Simulation summary

With r²SCAN+rVV10, we obtain for an adsorbed Ti atom on an isolated WSe2 monolayer (2H polytype) with both in-plane lattice constants expanded by 4% a favoured charge state q for EF in the middle of the gap of 1 e.